Relaxed structures from a DFT study of these cases:
- pentakis(dimethylamido)tantalum adsorbed on a full inhibitor layer of aniline (bound by aniline → C6H6N* + ½ H2; 3.9 per nm²) on bare cubic TaN(100), distorted
- the reaction Ta(NMe2)5 → Ta(NMe2)4* + NMe2* (Ta(NMe2)5 = pentakis(dimethylamido)tantalum) at a full inhibitor layer of aniline (bound by aniline → C6H6N* + ½ H2; 3.9 per nm²) on bare cubic TaN(100), distorted
- the reaction [C6H6N]* + Ta(NMe2)5 → NMe2* + [C6H6N]Ta(NMe2)4* (Ta(NMe2)5 = pentakis(dimethylamido)tantalum) at a full inhibitor layer of aniline (bound by aniline → C6H6N* + ½ H2; 3.9 per nm²) on bare cubic TaN(100), distorted
- pentakis(dimethylamido)tantalum adsorbed on a full inhibitor layer of aniline (bound by aniline → C6H6N* + ½ H2; 3.9 per nm²), less one molecule per cell, on bare cubic TaN(100), distorted
- the reaction Ta(NMe2)5 → Ta(NMe2)4* + NMe2* (Ta(NMe2)5 = pentakis(dimethylamido)tantalum) at a full inhibitor layer of aniline (bound by aniline → C6H6N* + ½ H2; 3.9 per nm²), less one molecule per cell, on bare cubic TaN(100), distorted
- the reaction [C6H6N]* + Ta(NMe2)5 → NMe2* + [C6H6N]Ta(NMe2)4* (Ta(NMe2)5 = pentakis(dimethylamido)tantalum) at a full inhibitor layer of aniline (bound by aniline → C6H6N* + ½ H2; 3.9 per nm²), less one molecule per cell, on bare cubic TaN(100), distorted

They can include metastable forms and reference structures, such as a clean host or a free molecule. Learned potentials proposed many of the starting structures, and made any amorphous part.

A slab (C46H66N59Ta49, net moment 0.4 μB), relaxed in r2SCAN+rVV10 with the first 32 atoms held:
220
Lattice="12.4087 0 0 0 12.4087 0 0 0 30" pbc="T T F"
N 0 0 6
N 3.102 0 6
N 6.204 0 6
N 9.306 0 6
Ta 1.551 1.551 6
Ta 4.653 1.551 6
Ta 7.755 1.551 6
Ta 10.858 1.551 6
N 0 3.102 6
N 3.102 3.102 6
N 6.204 3.102 6
N 9.306 3.102 6
Ta 1.551 4.653 6
Ta 4.653 4.653 6
Ta 7.755 4.653 6
Ta 10.858 4.653 6
N 0 6.204 6
N 3.102 6.204 6
N 6.204 6.204 6
N 9.306 6.204 6
Ta 1.551 7.755 6
Ta 4.653 7.755 6
Ta 7.755 7.755 6
Ta 10.858 7.755 6
N 0 9.306 6
N 3.102 9.306 6
N 6.204 9.306 6
N 9.306 9.306 6
Ta 1.551 10.858 6
Ta 4.653 10.858 6
Ta 7.755 10.858 6
Ta 10.858 10.858 6
N 1.526 1.752 8.049
N 10.886 4.852 8.047
N 4.656 1.369 8.113
N 10.856 1.392 8.067
N 7.771 1.72 8.052
N 1.544 4.488 8.131
N 7.745 4.475 8.062
N 4.623 4.837 8.063
N 4.66 7.569 8.072
N 10.838 7.608 8.081
N 1.563 7.969 8.053
N 1.558 10.69 8.059
N 7.714 10.671 8.059
N 4.666 11.043 8.059
N 10.881 11.032 8.116
Ta 9.151 12.39 8.143
Ta 2.914 0.008 8.153
Ta 3.266 3.106 8.169
Ta 6.045 3.123 8.222
Ta 9.476 3.131 8.158
Ta 2.935 6.229 8.174
Ta 9.152 6.197 8.157
Ta 0.155 6.25 8.222
N 7.751 7.916 8.171
Ta 3.285 9.306 8.155
Ta 9.447 9.325 8.179
Ta 0.164 0.018 8.252
Ta 12.241 3.107 8.289
Ta 6.315 6.178 8.292
Ta 6.034 9.301 8.284
Ta 12.29 9.301 8.295
Ta 6.374 12.39 8.268
Ta 1.537 1.524 10.245
Ta 4.675 1.589 10.171
Ta 1.545 4.662 10.206
Ta 7.705 7.711 10.228
Ta 10.833 10.782 10.197
Ta 7.706 1.43 10.263
Ta 10.875 4.565 10.252
Ta 7.68 4.686 10.258
Ta 1.478 7.74 10.277
N 3.041 9.341 10.35
Ta 4.694 10.801 10.27
N 3.13 0 10.377
N 9.36 0.009 10.366
Ta 10.953 1.633 10.372
N 6.284 3.022 10.44
N 3.123 3.114 10.422
N 9.254 3.081 10.357
Ta 4.788 4.614 10.391
N 3.113 6.193 10.407
N 9.312 6.212 10.396
Ta 10.981 7.789 10.386
Ta 4.681 7.854 10.411
Ta 7.718 10.902 10.359
Ta 1.447 10.966 10.39
N 6.096 0 10.514
N 12.303 0.032 10.481
N 0.113 3.136 10.543
N 12.393 6.127 10.451
N 6.289 9.308 10.542
N 9.301 9.264 10.45
N 6.16 6.262 10.578
N 0.043 9.373 10.56
N 7.725 1.238 12.518
N 1.737 1.414 12.481
N 10.987 4.398 12.508
N 7.529 4.718 12.541
N 1.348 7.487 12.52
N 4.523 10.724 12.493
C 10.855 1.903 12.587
C 5.088 4.184 12.583
H 11.975 4.655 12.615
C 11.244 7.559 12.593
C 4.491 8.232 12.613
C 7.687 11.152 12.56
C 1.267 11.373 12.605
H 2.653 1.813 12.694
H 7.605 5.718 12.741
H 1.961 6.696 12.729
H 3.779 11.379 12.743
H 8.666 1.566 12.768
H 1.057 2.097 12.824
H 5.398 11.134 12.836
H 7.078 1.927 12.904
H 1.833 8.283 12.947
H 7.656 9.035 12.917
H 3.02 3.784 12.982
H 8.353 4.29 12.965
H 10.499 5.17 12.968
H 9.139 7.642 13.008
H 0.324 9.507 13.022
H 10.782 12.197 13
H 4.513 6.151 13.094
C 10.767 3.148 13.243
C 6.335 4.211 13.235
C 0.067 7.302 13.229
C 4.3 9.479 13.228
C 7.527 12.375 13.227
C 1.523 0.184 13.254
C 10.713 0.784 13.431
C 4.025 3.751 13.402
C 10.12 7.44 13.433
C 7.574 10.015 13.379
C 4.371 7.142 13.494
C 0.731 10.398 13.469
C 7.208 0.05 14.581
C 1.453 0.348 14.637
C 10.497 3.267 14.606
C 6.514 3.818 14.561
C 0.162 6.921 14.566
C 3.923 9.624 14.56
C 4.176 3.352 14.727
C 7.282 10.069 14.734
C 10.449 0.88 14.794
C 10.19 7.078 14.776
C 4.04 7.257 14.841
C 0.601 10.544 14.845
H 7.076 1.024 15.042
H 7.506 3.863 15.007
H 1.142 6.744 15
H 3.745 10.62 14.956
H 1.679 1.319 15.068
H 10.447 4.255 15.057
H 3.312 3.039 15.305
C 5.435 3.371 15.314
C 11.426 6.802 15.348
H 7.17 9.153 15.3
C 7.071 11.301 15.338
C 10.324 2.128 15.386
H 9.282 7.012 15.37
C 3.777 8.512 15.376
H 0.17 9.738 15.43
H 10.332 12.384 15.381
H 3.966 6.362 15.453
C 1.019 11.72 15.452
H 5.577 3.063 16.343
H 10.114 10.315 16.331
H 10.111 2.223 16.444
H 11.505 6.511 16.39
H 3.471 8.631 16.41
H 6.799 11.364 16.387
H 0.951 11.856 16.525
H 7.228 7.509 16.78
H 9.18 8.942 16.926
H 8.649 0.303 17.228
H 5.962 8.669 17.212
C 9.928 9.677 17.208
H 10.872 9.155 17.426
H 7.278 1.391 17.472
H 4.352 11.043 17.492
C 6.646 7.925 17.62
H 10.773 12.065 17.829
C 8.118 0.885 17.979
H 6.049 7.089 18.02
H 5.455 12.331 18.01
H 8.785 1.684 18.344
H 9.068 7.107 18.292
N 9.485 10.453 18.35
C 4.844 11.503 18.365
N 7.5 8.499 18.63
H 4.215 9.001 18.738
C 10.508 11.43 18.687
H 11.431 10.918 18.998
H 4.044 11.908 19.003
N 7.669 0.05 19.062
C 8.444 7.509 19.107
N 5.648 10.536 19.085
Ta 7.677 10.426 19.28
H 10.182 12.077 19.502
H 6.122 1.395 19.627
H 7.919 6.655 19.56
C 4.786 9.464 19.556
H 9.115 7.931 19.857
H 5.366 8.682 20.047
C 6.979 0.851 20.055
H 4.052 9.857 20.275
H 7.656 1.604 20.485
H 6.602 0.232 20.871
H 10.131 10.03 20.992
N 8.048 10.201 21.212
C 9.374 10.042 21.776
H 6.037 10.326 21.812
C 7.027 10.182 22.242
H 9.451 9.101 22.339
H 9.61 10.861 22.47
H 7.031 9.227 22.786
H 7.198 10.981 22.978

A slab (C46H66N59Ta49, net moment 0.4 μB), relaxed in r2SCAN+rVV10 with the first 32 atoms held:
220
Lattice="12.4087 0 0 0 12.4087 0 0 0 30" pbc="T T F"
N 0 0 6
N 3.102 0 6
N 6.204 0 6
N 9.306 0 6
Ta 1.551 1.551 6
Ta 4.653 1.551 6
Ta 7.755 1.551 6
Ta 10.858 1.551 6
N 0 3.102 6
N 3.102 3.102 6
N 6.204 3.102 6
N 9.306 3.102 6
Ta 1.551 4.653 6
Ta 4.653 4.653 6
Ta 7.755 4.653 6
Ta 10.858 4.653 6
N 0 6.204 6
N 3.102 6.204 6
N 6.204 6.204 6
N 9.306 6.204 6
Ta 1.551 7.755 6
Ta 4.653 7.755 6
Ta 7.755 7.755 6
Ta 10.858 7.755 6
N 0 9.306 6
N 3.102 9.306 6
N 6.204 9.306 6
N 9.306 9.306 6
Ta 1.551 10.858 6
Ta 4.653 10.858 6
Ta 7.755 10.858 6
Ta 10.858 10.858 6
N 7.809 4.466 8.044
N 4.593 4.853 8.047
N 1.606 7.957 8.046
Ta 0.181 0.009 8.136
N 4.684 1.411 8.146
N 10.853 1.363 8.053
N 1.548 1.746 8.057
N 7.757 1.735 8.066
Ta 12.213 3.101 8.146
N 1.52 4.512 8.119
N 10.858 4.844 8.06
N 4.654 7.584 8.082
N 10.806 7.581 8.067
Ta 6.013 9.315 8.143
N 1.56 10.688 8.066
N 7.75 10.673 8.06
N 4.656 11.057 8.061
Ta 6.4 12.405 8.138
Ta 6.049 3.175 8.16
Ta 6.336 6.167 8.193
Ta 0.156 6.264 8.161
N 7.722 7.915 8.152
Ta 12.273 9.256 8.172
N 10.893 11.005 8.156
Ta 9.165 0.001 8.259
Ta 3.231 3.131 8.255
Ta 9.468 3.09 8.282
Ta 2.967 6.234 8.291
Ta 9.159 6.203 8.284
Ta 3.263 9.32 8.292
Ta 9.429 9.302 8.279
Ta 2.952 12.406 8.272
Ta 1.641 1.524 10.249
Ta 4.591 1.599 10.198
Ta 1.641 4.69 10.225
Ta 7.724 4.656 10.247
Ta 7.812 7.725 10.226
Ta 10.756 10.777 10.224
N 12.373 0.047 10.319
Ta 7.83 1.439 10.277
N 6.245 3.003 10.348
N 0.05 3.119 10.338
Ta 10.766 4.589 10.26
Ta 1.525 7.724 10.272
Ta 4.591 10.795 10.27
Ta 7.825 10.895 10.348
N 6.174 12.404 10.33
Ta 10.855 1.615 10.35
Ta 4.705 4.609 10.367
N 12.393 6.122 10.356
N 6.185 6.277 10.429
Ta 10.879 7.768 10.359
Ta 4.561 7.855 10.423
N 6.228 9.314 10.358
N 0.005 9.371 10.391
Ta 1.573 10.996 10.39
N 9.205 3.089 10.514
N 2.956 9.347 10.511
N 9.424 12.398 10.529
N 3.202 0.03 10.554
N 3.089 3.13 10.556
N 3.147 6.2 10.57
N 9.31 6.192 10.557
N 9.269 9.257 10.611
N 7.72 1.233 12.523
N 1.681 1.443 12.5
N 11.048 4.377 12.493
H 12.059 4.567 12.507
N 7.474 4.785 12.508
N 1.316 7.478 12.504
N 4.54 10.721 12.501
C 7.671 11.139 12.548
C 10.857 1.89 12.574
C 5.056 4.192 12.569
H 7.448 5.802 12.627
C 11.208 7.561 12.576
C 4.463 8.233 12.632
C 1.276 11.396 12.584
H 1.914 6.675 12.713
H 8.63 1.598 12.827
H 2.55 1.901 12.779
H 0.93 2.076 12.792
H 5.448 11.09 12.802
H 3.838 11.407 12.786
H 7.028 1.899 12.872
H 1.813 8.264 12.935
H 7.575 9.02 12.884
H 0.344 9.513 12.934
H 2.998 3.795 13.011
H 8.322 4.473 12.982
H 10.647 5.171 12.996
H 9.107 7.637 13.013
H 10.745 12.187 12.997
H 4.457 6.154 13.12
C 10.808 3.137 13.232
C 6.31 4.232 13.205
C 0.032 7.305 13.206
C 4.302 9.485 13.245
C 7.527 12.361 13.222
C 1.494 0.201 13.256
C 10.704 0.777 13.425
C 4.01 3.758 13.41
C 10.091 7.436 13.428
C 7.523 9.998 13.356
C 0.733 10.397 13.411
C 4.341 7.149 13.518
C 6.516 3.832 14.525
C 0.136 6.92 14.544
C 7.229 0.03 14.581
C 1.401 0.335 14.64
C 10.559 3.265 14.598
C 3.941 9.641 14.58
C 4.184 3.359 14.732
C 7.241 10.047 14.713
C 10.453 0.881 14.79
C 10.168 7.066 14.766
C 0.577 10.514 14.788
C 4.027 7.273 14.869
H 7.515 3.886 14.954
H 10.537 4.254 15.047
H 1.121 6.744 14.968
H 3.783 10.641 14.973
H 7.124 1.003 15.053
H 1.6 1.302 15.095
H 3.33 3.047 15.324
C 5.454 3.374 15.294
C 11.409 6.791 15.332
H 7.104 9.129 15.274
C 7.084 11.279 15.332
C 10.362 2.132 15.381
H 9.263 6.992 15.363
C 3.786 8.534 15.401
H 0.146 9.693 15.352
C 0.975 11.681 15.425
H 10.319 12.39 15.379
H 3.943 6.382 15.485
H 10.016 10.345 16.155
H 5.615 3.066 16.321
H 10.161 2.232 16.442
H 11.495 6.495 16.371
H 3.489 8.661 16.437
H 6.846 11.34 16.388
H 0.894 11.791 16.5
H 9.052 8.997 16.749
H 7.267 7.345 16.865
C 9.834 9.7 17.027
H 10.764 9.138 17.205
H 8.727 0.348 17.325
H 5.94 8.415 17.344
H 4.403 10.933 17.323
H 7.345 1.424 17.582
C 6.7 7.736 17.726
H 10.843 12.006 17.743
H 5.505 12.216 17.843
C 8.171 0.893 18.085
H 6.199 6.868 18.182
H 9.219 7.156 18.196
N 9.454 10.461 18.199
C 4.887 11.393 18.199
H 8.823 1.669 18.515
C 10.544 11.343 18.571
N 7.569 8.407 18.666
H 4.177 8.933 18.718
H 11.435 10.757 18.843
H 4.083 11.812 18.823
N 5.672 10.429 18.942
C 8.647 7.518 19.064
N 7.677 12.404 19.102
Ta 7.695 10.366 19.219
H 10.276 11.971 19.42
C 4.783 9.424 19.495
H 6.035 1.259 19.57
H 8.249 6.632 19.581
H 9.343 8.022 19.737
H 5.34 8.648 20.019
C 6.865 0.728 20.059
H 4.08 9.885 20.204
H 7.469 1.484 20.58
H 6.439 0.056 20.806
N 8.079 10.153 21.155
H 7.098 8.305 21.357
H 9.14 11.955 21.354
C 8.849 11.092 21.949
C 7.623 9.038 21.966
H 9.76 10.621 22.346
H 8.472 8.535 22.45
H 6.945 9.378 22.761
H 8.264 11.452 22.807

A slab (C36H36N54Ta48, net moment 0.4 μB), relaxed in r2SCAN+rVV10 with the first 32 atoms held:
174
Lattice="12.4087 0 0 0 12.4087 0 0 0 25" pbc="T T F"
N 0 0 6
N 3.102 0 6
N 6.204 0 6
N 9.306 0 6
Ta 1.551 1.551 6
Ta 4.653 1.551 6
Ta 7.755 1.551 6
Ta 10.858 1.551 6
N 0 3.102 6
N 3.102 3.102 6
N 6.204 3.102 6
N 9.306 3.102 6
Ta 1.551 4.653 6
Ta 4.653 4.653 6
Ta 7.755 4.653 6
Ta 10.858 4.653 6
N 0 6.204 6
N 3.102 6.204 6
N 6.204 6.204 6
N 9.306 6.204 6
Ta 1.551 7.755 6
Ta 4.653 7.755 6
Ta 7.755 7.755 6
Ta 10.858 7.755 6
N 0 9.306 6
N 3.102 9.306 6
N 6.204 9.306 6
N 9.306 9.306 6
Ta 1.551 10.858 6
Ta 4.653 10.858 6
Ta 7.755 10.858 6
Ta 10.858 10.858 6
N 7.81 4.466 8.044
N 4.593 4.853 8.046
N 1.605 7.957 8.046
Ta 0.181 0.009 8.135
N 4.686 1.41 8.146
N 10.854 1.363 8.053
N 1.547 1.747 8.056
N 7.757 1.734 8.065
Ta 12.214 3.102 8.146
N 1.522 4.512 8.118
N 10.857 4.844 8.06
N 4.656 7.584 8.082
N 10.807 7.581 8.068
Ta 6.014 9.315 8.144
N 1.561 10.688 8.067
N 7.752 10.673 8.062
N 4.656 11.057 8.061
Ta 6.4 12.403 8.138
Ta 6.049 3.175 8.159
Ta 6.337 6.167 8.192
Ta 0.156 6.263 8.161
N 7.723 7.916 8.153
Ta 12.272 9.257 8.171
N 10.892 11.005 8.155
Ta 9.165 0.001 8.261
Ta 3.232 3.131 8.254
Ta 9.468 3.09 8.283
Ta 2.967 6.235 8.29
Ta 9.16 6.203 8.285
Ta 3.264 9.32 8.293
Ta 9.429 9.301 8.281
Ta 2.953 12.407 8.272
Ta 1.64 1.523 10.247
Ta 4.591 1.598 10.198
Ta 1.642 4.69 10.225
Ta 7.724 4.656 10.247
Ta 7.812 7.725 10.227
Ta 10.756 10.777 10.225
N 12.374 0.045 10.319
Ta 7.83 1.44 10.276
N 6.245 3.004 10.346
N 0.051 3.12 10.338
Ta 10.766 4.588 10.262
Ta 1.525 7.723 10.271
Ta 4.591 10.795 10.271
N 6.176 12.404 10.332
Ta 10.856 1.614 10.35
Ta 4.704 4.608 10.365
N 12.393 6.121 10.356
N 6.184 6.275 10.428
Ta 10.88 7.768 10.36
Ta 4.562 7.855 10.423
N 6.229 9.314 10.361
N 0.006 9.372 10.391
Ta 7.826 10.895 10.355
Ta 1.574 10.996 10.389
N 9.206 3.088 10.515
N 2.957 9.346 10.511
N 9.425 12.399 10.531
N 3.203 0.03 10.554
N 3.088 3.129 10.553
N 3.147 6.201 10.57
N 9.311 6.192 10.558
N 9.27 9.257 10.613
N 7.721 1.241 12.521
N 1.681 1.444 12.496
N 11.046 4.371 12.497
H 12.057 4.56 12.511
N 7.471 4.784 12.508
N 1.321 7.475 12.502
N 4.545 10.719 12.503
C 10.858 1.885 12.575
C 5.052 4.191 12.565
H 7.442 5.8 12.626
C 11.212 7.559 12.578
C 4.466 8.232 12.631
C 7.674 11.146 12.565
C 1.279 11.396 12.581
H 1.918 6.672 12.711
H 8.633 1.604 12.822
H 2.55 1.9 12.774
H 0.93 2.076 12.788
H 5.453 11.09 12.802
H 3.843 11.405 12.789
H 7.031 1.91 12.868
H 1.817 8.261 12.934
H 7.597 9.031 12.93
H 0.35 9.511 12.932
H 2.994 3.795 13.006
H 8.319 4.473 12.98
H 10.646 5.167 12.999
H 9.113 7.646 13.02
H 10.754 12.181 12.991
H 4.451 6.151 13.115
C 10.804 3.131 13.234
C 6.307 4.227 13.201
C 0.037 7.303 13.205
C 4.312 9.483 13.248
C 7.528 12.374 13.228
C 1.495 0.201 13.252
C 10.707 0.769 13.422
C 4.007 3.752 13.404
C 10.098 7.445 13.434
C 7.542 10.014 13.391
C 0.737 10.397 13.409
C 4.343 7.146 13.515
C 6.513 3.814 14.517
C 0.144 6.922 14.543
C 7.231 0.057 14.586
C 1.399 0.338 14.635
C 10.546 3.254 14.599
C 3.967 9.637 14.587
C 4.182 3.34 14.721
C 10.447 0.868 14.786
C 10.178 7.09 14.777
C 7.278 10.078 14.753
C 0.578 10.515 14.785
H 7.512 3.864 14.945
C 4.043 7.269 14.869
H 7.116 1.036 15.042
H 1.129 6.74 14.964
H 3.818 10.637 14.985
H 1.594 1.305 15.088
H 10.519 4.242 15.05
H 3.328 3.022 15.311
C 5.452 3.348 15.283
C 11.419 6.809 15.338
H 7.164 9.165 15.327
H 0.144 9.695 15.347
C 10.346 2.118 15.378
H 9.276 7.035 15.379
C 3.818 8.529 15.408
C 7.106 11.317 15.357
C 0.972 11.684 15.42
H 10.311 12.375 15.371
H 3.961 6.377 15.482
H 5.615 3.023 16.303
H 10.133 2.217 16.436
H 11.511 6.522 16.379
H 3.541 8.655 16.449
H 6.871 11.394 16.412
H 0.886 11.799 16.494

A slab (C40H60N58Ta49), relaxed in r2SCAN+rVV10 with the first 32 atoms held:
207
Lattice="12.4087 0 0 0 12.4087 0 0 0 27.5" pbc="T T F"
N 0 0 6
N 3.102 0 6
N 6.204 0 6
N 9.306 0 6
Ta 1.551 1.551 6
Ta 4.653 1.551 6
Ta 7.755 1.551 6
Ta 10.858 1.551 6
N 0 3.102 6
N 3.102 3.102 6
N 6.204 3.102 6
N 9.306 3.102 6
Ta 1.551 4.653 6
Ta 4.653 4.653 6
Ta 7.755 4.653 6
Ta 10.858 4.653 6
N 0 6.204 6
N 3.102 6.204 6
N 6.204 6.204 6
N 9.306 6.204 6
Ta 1.551 7.755 6
Ta 4.653 7.755 6
Ta 7.755 7.755 6
Ta 10.858 7.755 6
N 0 9.306 6
N 3.102 9.306 6
N 6.204 9.306 6
N 9.306 9.306 6
Ta 1.551 10.858 6
Ta 4.653 10.858 6
Ta 7.755 10.858 6
Ta 10.858 10.858 6
Ta 2.929 -0.001 8.139
N 4.658 1.359 8.099
N 10.857 1.385 8.078
N 7.757 1.705 8.059
N 1.561 1.758 8.117
Ta 3.292 3.113 8.149
N 1.559 4.487 8.106
N 7.758 4.465 8.067
N 4.63 4.847 8.07
N 10.855 4.838 8.067
Ta 9.139 6.199 8.148
N 4.665 7.569 8.059
N 10.821 7.605 8.084
N 7.759 7.935 8.111
N 1.558 7.954 8.066
N 1.553 10.678 8.092
N 7.713 10.676 8.068
N 4.659 11.043 8.064
N 10.898 11.036 8.088
Ta 9.151 12.388 8.144
Ta 0.147 0.033 8.218
Ta 6.049 3.123 8.232
Ta 9.471 3.106 8.154
Ta 0.132 6.242 8.23
Ta 2.94 6.234 8.168
Ta 3.289 9.292 8.163
Ta 9.449 9.344 8.162
Ta 12.243 3.109 8.279
Ta 6.325 6.179 8.268
Ta 6.033 9.312 8.277
Ta 12.27 9.268 8.281
Ta 6.373 12.382 8.295
Ta 1.503 1.545 10.2
Ta 4.662 1.594 10.174
Ta 1.531 4.693 10.185
Ta 7.675 7.689 10.187
Ta 10.866 10.798 10.184
Ta 1.478 10.918 10.182
Ta 7.703 1.411 10.276
N 9.266 3.085 10.344
Ta 10.904 4.546 10.267
Ta 7.668 4.7 10.262
Ta 1.439 7.77 10.286
Ta 4.685 10.803 10.28
N 3.07 0.014 10.437
N 9.378 0.008 10.363
Ta 10.972 1.637 10.386
N 6.303 3.009 10.433
N 3.104 3.11 10.405
Ta 4.78 4.572 10.399
N 3.088 6.201 10.401
N 9.304 6.213 10.376
Ta 4.653 7.843 10.39
Ta 10.957 7.818 10.393
N 3.026 9.346 10.37
N 9.297 9.278 10.413
Ta 7.722 10.899 10.367
N 12.38 6.15 10.486
N 6.121 6.251 10.543
N 6.28 9.304 10.529
N 6.079 12.403 10.53
N 12.389 0.001 10.566
N 0.139 3.138 10.578
N 0.038 9.41 10.591
N 7.666 1.238 12.53
N 10.978 4.389 12.53
N 7.474 4.868 12.539
N 1.27 7.802 12.549
N 4.625 10.645 12.516
C 10.8 1.912 12.591
C 5.113 4.066 12.573
H 7.387 5.882 12.642
C 11.184 7.66 12.606
C 4.447 8.164 12.589
C 7.703 11.151 12.579
H 11.984 4.532 12.665
H 8.578 1.614 12.814
H 1.533 8.77 12.754
H 5.594 10.884 12.761
H 6.979 1.905 12.887
H 3.169 3.207 12.904
H 4.061 11.41 12.887
H 8.331 4.607 13.025
H 10.555 5.202 12.983
H 4.34 6.064 13.011
H 2.026 7.254 12.967
H 9.076 7.535 12.985
H 7.766 9.039 12.951
H 10.737 12.213 12.994
H 1.116 0.744 13.25
C 10.622 3.155 13.23
C 6.345 4.244 13.235
C 4.304 9.408 13.227
C 7.505 12.372 13.242
C 4.143 3.399 13.349
C 0.014 7.523 13.258
C 10.624 0.796 13.423
C 4.257 7.056 13.436
C 10.064 7.437 13.428
C 7.648 10.016 13.411
H 2.349 11.921 13.44
H 0.006 11.105 13.569
C 1.8 0.292 13.992
H 2.508 1.051 14.318
C 10.162 3.27 14.537
H 1.116 10.079 14.485
C 7.194 0.041 14.597
H 0.34 2.346 14.602
C 6.57 3.873 14.557
C 0.126 7.135 14.591
C 3.922 9.536 14.561
C 0.405 10.916 14.573
C 4.36 2.98 14.661
H 1.672 3.523 14.704
C 10.236 0.884 14.759
C 10.147 7.082 14.773
C 3.931 7.155 14.786
C 7.386 10.069 14.774
H 7.535 4.07 15.014
H 10.033 4.256 14.977
H 1.112 7.031 15.036
H 3.797 10.526 14.991
H 7.027 1.013 15.05
N 1.083 12.098 15.097
H 3.576 2.467 15.205
H 11.991 10.591 15.204
C 9.95 2.127 15.305
C 0.894 2.994 15.277
C 5.573 3.233 15.282
H 10.095 12.389 15.341
H 3.813 6.251 15.377
H 9.242 6.936 15.356
C 11.396 6.909 15.357
C 3.735 8.408 15.352
H 7.34 9.154 15.357
C 7.132 11.297 15.371
H 0.202 3.771 15.64
H 3.888 0.238 16.059
H 9.592 2.215 16.323
H 5.746 2.938 16.311
N 1.464 2.239 16.37
H 11.49 6.616 16.397
H 3.452 8.514 16.393
H 6.898 11.364 16.427
H 0.527 9.072 16.749
H 2.879 3.755 16.781
H 10.736 10.123 16.864
Ta 1.057 0.34 17.039
H 4.54 11.393 17.128
C 4.057 12.38 17.103
C 2.119 3.152 17.298
H 11.767 2.979 17.436
H 1.928 9.927 17.416
H 4.768 0.699 17.524
C 0.86 9.749 17.548
N 0.129 11.005 17.538
H 1.405 3.858 17.745
C 11.122 10.752 17.683
H 10.563 11.689 17.685
N 2.817 12.375 17.849
H 2.605 2.607 18.109
N 12.233 1.189 18.444
C 11.571 2.477 18.38
H 10.48 2.362 18.482
H 0.711 9.222 18.504
H 10.903 10.216 18.619
H 11.891 3.133 19.204
C 3.02 12.059 19.247
H 3.474 11.064 19.365
H 3.692 0.379 19.722
C 11.846 0.551 19.692
H 10.753 0.457 19.783
H 12.278 11.965 19.779
H 2.075 12.066 19.789
H 12.183 1.155 20.547
